{"compound": "diamond cubic Si", "space_group": "Fd-3m", "system": "C on Si's site next to interstitial C, charge 0, spin 1, about D2d symmetry, nucleus: Si with 4 Si at 2.35 Å, 5.49 Å from the atom with the most spin, mean of 8 alike", "method": "HSE06", "spin-up minus spin-down electron count in the atom's Voronoi cell [electrons]": 0.012, "Ns↑ − Ns↓ in the atom's PAW sphere [electrons]": 0.001, "p contribution to the site's PAW-sphere spin magnetisation [electrons]": 0.003}
{"compound": "baddeleyite-type hafnium(IV) oxide", "system": "N_O–N_O center, charge +2, spin 1, on the O site with 3 Hf at a mean 2.08 Å and the O site with 3 Hf at a mean 2.08 Å, about C1 symmetry, nucleus: Hf with 6 O at 2.06 to 2.22 Å and 1 N at 2.26 Å, 2.26 Å from the atom with the most spin", "method": "PBEsol on HSE06 geometries", "spin-up minus spin-down electron count in the atom's Voronoi cell [electrons]": 0.038}
{"compound": "4H-carborundum", "system": "Siᵢ, 4H polytype, charge +3, spin 1/2, about C3v symmetry, nucleus: C with 4 Si at 1.88 to 1.90 Å, 4.47 Å from the atom with the most spin", "method": "r2SCAN on HSE06 geometries", "remark": "this charge is never the stable one", "spin-up minus spin-down electron count in the atom's Voronoi cell [electrons]": 0.002}
{"compound": "beta-trisilicon tetranitride", "system": "Al_Si–C_N center, charge +1, spin 1/2, on the N site with 3 Si at a mean 1.73 Å, about C1 symmetry, nucleus: Si with 4 N at 1.67 to 1.96 Å, 2.86 Å from the atom with the most spin", "method": "HSE06", "spin-up minus spin-down electron count in the atom's Voronoi cell [electrons]": 0.018, "Ns↑ − Ns↓ in the atom's PAW sphere [electrons]": 0.003, "p contribution to the site's PAW-sphere spin magnetisation [electrons]": 0.010, "d-orbital spin population in the atom's PAW sphere [electrons]": 0.001}
{"compound": "α-quartz SiO2", "space_group": "P3221", "system": "interstitial Ag, charge +2, spin 1/2, about C2 symmetry, nucleus: Ag with 6 O at 2.06 to 2.50 Å, part of the defect and with the most spin", "method": "r2SCAN on HSE06 geometries", "spin-up minus spin-down electron count in the atom's Voronoi cell [electrons]": 0.473}